Simulation summary

## rhombohedral Y₃Ni₃Cd₂N₂ in R3̄m, No. 166
PET-OMat-S (machine-learned potential) results
remark: doubtful: the cell is unstable against strain in DFT
elastic constant C11: 84.27 GPa
elastic constant C12: 97.59 GPa
elastic constant C13: 72.67 GPa
elastic constant C33: 194.3 GPa
elastic constant C44: 5.39 GPa

## cubic Cu₄HF₃ in Pm3̄m, No. 221
PET-MAD-S 1.6 (machine-learned potential) results
remark: doubtful: the cell is unstable against strain in DFT
elastic constant C11: 115.5 GPa
elastic constant C12: 103.7 GPa
elastic constant C44: -7.07 GPa